{"formula": "amorphous Si90C10 (mass density 2.368 g cm⁻³)", "xc": "DFT (r2SCAN)", "remark": "a learned potential made the glass", "static relative permittivity": 16.0}